Simulation summary

monoclinic PaAgKSe<sub>4</sub> in P2<sub>1</sub>/m
functional: r²SCAN+rVV10
average partial charge on potassium by Bader partitioning: 0.82 e
average partial charge on silver by Bader partitioning: 0.19 e
average partial charge on protactinium by Bader partitioning: 2.13 e
average partial charge on selenium by Bader partitioning: -0.79 e

triclinic C<sub>7</sub>H<sub>4</sub>N<sub>2</sub>F<sub>2</sub> in P-1
functional: r²SCAN+rVV10
average partial charge on carbon by Bader partitioning: 0.48 e
average partial charge on hydrogen by Bader partitioning: 0.14 e
average partial charge on nitrogen by Bader partitioning: -1.27 e
average partial charge on fluorine by Bader partitioning: -0.68 e

orthorhombic C<sub>8</sub>H<sub>7</sub>I<sub>2</sub>NS<sub>2</sub> in Pna2<sub>1</sub>
functional: r²SCAN+rVV10
average partial charge on carbon by Bader partitioning: 0.07 e
average partial charge on hydrogen by Bader partitioning: 0.08 e
average partial charge on nitrogen by Bader partitioning: -1.31 e
average partial charge on sulfur by Bader partitioning: 0.22 e
average partial charge on iodine by Bader partitioning: -0.10 e

monoclinic UNa<sub>2</sub>O<sub>2</sub>Cl<sub>4</sub> in C2/m
functional: r²SCAN+rVV10
average partial charge on sodium by Bader partitioning: 0.90 e
average partial charge on uranium by Bader partitioning: 2.90 e
average partial charge on oxygen by Bader partitioning: -0.95 e
average partial charge on chlorine by Bader partitioning: -0.70 e

orthorhombic W<sub>13</sub>V<sub>3</sub> in Amm2
functional: DFT (r2SCAN)
average partial charge on vanadium by Bader partitioning: 0.79 e
average partial charge on tungsten by Bader partitioning: -0.18 e

triclinic C<sub>15</sub>H<sub>14</sub>BrNO<sub>2</sub> in P-1
functional: r²SCAN+rVV10
average partial charge on carbon by Bader partitioning: 0.18 e
average partial charge on hydrogen by Bader partitioning: 0.09 e
average partial charge on oxygen by Bader partitioning: -1.21 e
average partial charge on nitrogen by Bader partitioning: -1.35 e
average partial charge on bromine by Bader partitioning: -0.11 e

monoclinic Co<sub>3</sub>Te<sub>4</sub> in C2/m
functional: DFT (r2SCAN)
average partial charge on cobalt by Bader partitioning: 0.23 e
average partial charge on tellurium by Bader partitioning: -0.17 e

trigonal Mn<sub>2</sub>CaTl<sub>3</sub>Cl<sub>9</sub> in P-3m1
functional: r²SCAN+U+rVV10
average partial charge on thallium by Bader partitioning: 0.81 e
average partial charge on calcium by Bader partitioning: 1.57 e
average partial charge on manganese by Bader partitioning: 1.47 e
average partial charge on chlorine by Bader partitioning: -0.77 e

orthorhombic Be<sub>5</sub>Rh<sub>6</sub>Ta in Immm
functional: DFT (r2SCAN)
average partial charge on tantalum by Bader partitioning: 1.56 e
average partial charge on rhodium by Bader partitioning: -1.54 e
average partial charge on beryllium by Bader partitioning: 1.53 e

orthorhombic AgZrY in Cmcm
functional: DFT (r2SCAN)
average partial charge on yttrium by Bader partitioning: 1.46 e
average partial charge on zirconium by Bader partitioning: 0.08 e
average partial charge on silver by Bader partitioning: -1.55 e

tetragonal Au<sub>5</sub>PtLi<sub>2</sub> in I4/mmm
functional: DFT (r2SCAN)
average partial charge on lithium by Bader partitioning: 0.88 e
average partial charge on platinum by Bader partitioning: -0.44 e
average partial charge on gold by Bader partitioning: -0.26 e

tetragonal Pt<sub>2</sub>Zr<sub>2</sub>Mg in P4/mbm
functional: DFT (r2SCAN)
average partial charge on magnesium by Bader partitioning: 1.36 e
average partial charge on zirconium by Bader partitioning: 1.65 e
average partial charge on platinum by Bader partitioning: -2.33 e

orthorhombic Sn<sub>2</sub>Sr<sub>5</sub>P<sub>6</sub> in Pbam
functional: r²SCAN+rVV10
average partial charge on strontium by Bader partitioning: 1.44 e
average partial charge on tin by Bader partitioning: 0.81 e
average partial charge on phosphorus by Bader partitioning: -1.47 e

tetragonal AlPt<sub>2</sub>Zr<sub>2</sub>Sb in I-42d
functional: DFT (r2SCAN)
average partial charge on zirconium by Bader partitioning: 1.76 e
average partial charge on platinum by Bader partitioning: -2.48 e
average partial charge on aluminum by Bader partitioning: 1.62 e
average partial charge on antimony by Bader partitioning: -0.18 e

Mg4Mo3O12 in Pnma
functional: r²SCAN+U
average partial charge on magnesium by Bader partitioning: 1.77 e
average partial charge on molybdenum by Bader partitioning: 2.66 e
average partial charge on oxygen by Bader partitioning: -1.25 e

orthorhombic GaPd<sub>6</sub>Mn<sub>5</sub> in Immm
functional: DFT (r2SCAN)
average partial charge on manganese by Bader partitioning: 0.80 e
average partial charge on palladium by Bader partitioning: -0.73 e
average partial charge on gallium by Bader partitioning: 0.42 e

HfZrCu2Ga2 in P-6m2
functional: DFT (r2SCAN)
average partial charge on hafnium by Bader partitioning: 1.51 e
average partial charge on zirconium by Bader partitioning: 1.55 e
average partial charge on copper by Bader partitioning: -0.81 e
average partial charge on gallium by Bader partitioning: -0.72 e

C6H15SSb in P31c
functional: r²SCAN+rVV10
average partial charge on carbon by Bader partitioning: -0.20 e
average partial charge on antimony by Bader partitioning: 1.66 e
average partial charge on hydrogen by Bader partitioning: 0.03 e
average partial charge on sulfur by Bader partitioning: -0.94 e

monoclinic RhNi<sub>2</sub>Sc<sub>8</sub> in C2/m
functional: DFT (r2SCAN)
average partial charge on scandium by Bader partitioning: 1.23 e
average partial charge on nickel by Bader partitioning: -3.11 e
average partial charge on rhodium by Bader partitioning: -3.66 e

KAsBrF3 in P-1
functional: DFT (r2SCAN)
average partial charge on potassium by Bader partitioning: 0.90 e
average partial charge on arsenic by Bader partitioning: 1.94 e
average partial charge on bromine by Bader partitioning: -0.67 e
average partial charge on fluorine by Bader partitioning: -0.72 e

K2LiLuBi2 in Ibam
functional: r²SCAN+rVV10
average partial charge on potassium by Bader partitioning: 0.75 e
average partial charge on lithium by Bader partitioning: 0.87 e
average partial charge on lutetium by Bader partitioning: 1.50 e
average partial charge on bismuth by Bader partitioning: -1.94 e

Sr2PdGa3Al4 in P-4m2
functional: DFT (r2SCAN)
average partial charge on strontium by Bader partitioning: 1.35 e
average partial charge on palladium by Bader partitioning: -1.79 e
average partial charge on gallium by Bader partitioning: -1.67 e
average partial charge on aluminum by Bader partitioning: 1.03 e

NaCe3Se4 in Pm-3m
functional: r²SCAN+rVV10
average partial charge on sodium by Bader partitioning: 0.85 e
average partial charge on cerium by Bader partitioning: 1.62 e
average partial charge on selenium by Bader partitioning: -1.43 e

hexagonal PtTaSi in P-62m
functional: DFT (r2SCAN)
average partial charge on tantalum by Bader partitioning: 1.35 e
average partial charge on platinum by Bader partitioning: -1.66 e
average partial charge on silicon by Bader partitioning: 0.31 e